Computed values

Compound	Method	Remark	Formation energy when neutral (from bcc V, bcc Mo and α-S) [eV]
free-standing monolayer 2H-MoS2 with V replacing Mo beside a missing S atom	r2SCAN+rVV10	not checked against measurements	2.86